r²SCAN predicts that a neutral Mn antisite on the Zr site (Mn<sub>Zr</sub>) (13-fold site) in AuMn<sub>2</sub>Zr<sub>3</sub> (space group P4/mmm, #123) (24 atoms/cell) has an average outward relaxation of the first-neighbor shell around the defect of -0.054 Å and a largest displacement of a host atom of 0.426 Å. r²SCAN gives a neutral Ge antisite on the Si site (Ge<sub>Si</sub>) (next to 3 Ge, 3 Mo, 2 Si and 2 W) in MoWGe<sub>2</sub>Si<sub>2</sub> (space group Amm2, #38) (36 atoms/cell) an average outward relaxation of the first-neighbor shell around the defect of 0.024 Å and a largest displacement of a host atom of 0.032 Å. r²SCAN predicts that a neutral Se vacancy (site 4 of 6) in BaGa2SiSe6 (space group P1) (30-atom cell) has an average outward relaxation of the first-neighbor shell around the defect of -0.440 Å and a largest displacement of a host atom of 0.688 Å. r²SCAN predicts that a neutral Ge vacancy (V<sub>Ge</sub>) in FeMn<sub>4</sub>Ge<sub>3</sub> (space group P-31m, #162) (32 atoms/cell) has an average outward relaxation of the first-neighbor shell around the defect of -0.039 Å and a largest displacement of a host atom of 0.088 Å. r2SCAN+rVV10 predicts that a neutral Nb vacancy (V<sub>Nb</sub>) (site 1 of 2) in Nb<sub>4</sub>GeSe<sub>8</sub> (space group P-1, #2) (26 atoms/cell) has an average outward relaxation of the first-neighbor shell around the defect of 0.063 Å and a largest displacement of a host atom of 0.713 Å. r²SCAN predicts that a neutral La vacancy (V<sub>La</sub>) in In<sub>10</sub>NiLa<sub>2</sub> (space group I4/mmm, #139) (26 atoms/cell) has an average outward relaxation of the first-neighbor shell around the defect of -0.011 Å and a largest displacement of a host atom of 0.117 Å. r2SCAN+D3(BJ) gives a neutral S vacancy (V<sub>S</sub>) (site 2 of 5) in Hf<sub>4</sub>S<sub>5</sub>Se<sub>2</sub>Te (space group Cm, #8) (24 atoms/cell) an average outward relaxation of the first-neighbor shell around the defect of 0.021 Å and a largest displacement of a host atom of 0.045 Å. r²SCAN gives a neutral Cr vacancy (V<sub>Cr</sub>) in NiIr<sub>9</sub>Cr<sub>2</sub> (space group P4/mmm, #123) (48 atoms/cell) (remark: doubtful) an average outward relaxation of the first-neighbor shell around the defect of -0.011 Å and a largest displacement of a host atom of 0.046 Å. r²SCAN predicts that a neutral Ta vacancy (Vac<sub>Ta</sub>) (site 1 of 2) in V<sub>3</sub>Ta<sub>2</sub>HfC<sub>6</sub> (space group P4mm, #99) (48 atoms/cell) has an average outward relaxation of the first-neighbor shell around the defect of 0.006 Å and a largest displacement of a host atom of 0.174 Å. r²SCAN predicts that a neutral Ge-on-Ir antisite (site 3 of 3) in Sr2Ir4GeSb3 (space group P-4m2) (30-atom cell) has an average outward relaxation of the first-neighbor shell around the defect of 0.124 Å and a largest displacement of a host atom of 0.230 Å. r²SCAN gives a neutral Mg vacancy (V<sub>Mg</sub>) in LaMg<sub>2</sub>Ca (space group Fm-3m, #225) (32 atoms/cell) an average outward relaxation of the first-neighbor shell around the defect of -0.014 Å and a largest displacement of a host atom of 0.085 Å. r²SCAN gives a neutral N vacancy (next to 3 Ti and 3 V) in VTiCN (space group R3m) (32-atom cell) an average outward relaxation of the first-neighbor shell around the defect of 0.062 Å and a largest displacement of a host atom of 0.093 Å. r²SCAN predicts that a neutral Ca vacancy (V<sub>Ca</sub>) in CrCaF<sub>6</sub> (space group R-3, #148) (32 atoms/cell) has an average outward relaxation of the first-neighbor shell around the defect of 0.083 Å and a largest displacement of a host atom of 0.107 Å. r²SCAN gives a neutral Sn vacancy (V<sub>Sn</sub>) in SnZnTi<sub>6</sub> (space group Pm-3, #200) (32 atoms/cell) an average outward relaxation of the first-neighbor shell around the defect of -0.037 Å and a largest displacement of a host atom of 0.038 Å. r²SCAN predicts that a neutral Cl vacancy (V<sub>Cl</sub>) in OsRb<sub>2</sub>F<sub>2</sub>Cl<sub>4</sub> (space group C2/m, #12) (36 atoms/cell) (remark: doubtful: the run may have ended in a false, metastable or unconverged electronic or spin state) has an average outward relaxation of the first-neighbor shell around the defect of 0.051 Å and a largest displacement of a host atom of 0.316 Å. r²SCAN predicts that a neutral Ti vacancy in CaMg2Ti2O7 (space group Imm2) (24-atom cell) has an average outward relaxation of the first-neighbor shell around the defect of 0.103 Å and a largest displacement of a host atom of 0.857 Å. r²SCAN predicts that a neutral P vacancy (V<sub>P</sub>) (site 2 of 2) in Al<sub>3</sub>Ga<sub>2</sub>P<sub>2</sub>Sb<sub>3</sub> (space group R3m, #160) (40 atoms/cell) has an average outward relaxation of the first-neighbor shell around the defect of -0.547 Å and a largest displacement of a host atom of 2.298 Å. r2SCAN+rVV10 predicts that a neutral W-on-Te antisite (site 1 of 4) in WMo3S4Te4 (space group Cm) (24-atom cell) has an average outward relaxation of the first-neighbor shell around the defect of -0.069 Å and a largest displacement of a host atom of 1.053 Å. r²SCAN predicts that a neutral Cu vacancy (V<sub>Cu</sub>) in Cu<sub>4</sub>PdSb (space group F-43m, #216) (24 atoms/cell) has an average outward relaxation of the first-neighbor shell around the defect of -0.102 Å and a largest displacement of a host atom of 0.178 Å. r²SCAN gives a neutral In vacancy (V<sub>In</sub>) (next to 2 As and 2 P) in In<sub>5</sub>P<sub>2</sub>AsSb<sub>2</sub> (space group Cm, #8) (30 atoms/cell) an average outward relaxation of the first-neighbor shell around the defect of -0.194 Å and a largest displacement of a host atom of 0.251 Å. HSE06+D3 gives a neutral Te-on-I antisite in BiTeO3I (space group P21/c) (24-atom cell) an average outward relaxation of the first-neighbor shell around the defect of -0.065 Å and a largest displacement of a host atom of 0.152 Å. r²SCAN predicts that a neutral Ta antisite on the Ga site (Ta<sub>Ga</sub>) in GaCuTa<sub>4</sub> (space group I422, #97) (24 atoms/cell) has an average outward relaxation of the first-neighbor shell around the defect of 0.058 Å and a largest displacement of a host atom of 0.071 Å. r²SCAN gives a neutral As vacancy (V<sub>As</sub>) (next to 2 B) in In<sub>2</sub>B<sub>2</sub>PAs<sub>3</sub> (space group Cm, #8) (32 atoms/cell) (remark: doubtful: the result may have an error that comes from the set-up or the analysis) an average outward relaxation of the first-neighbor shell around the defect of 0.482 Å. r²SCAN predicts that a neutral N vacancy (V<sub>N</sub>) (next to 1 Mg and 5 Sc) in HfSc<sub>6</sub>MgN<sub>8</sub> (space group C2/m, #12) (48 atoms/cell) has an average outward relaxation of the first-neighbor shell around the defect of 0.087 Å and a largest displacement of a host atom of 0.099 Å.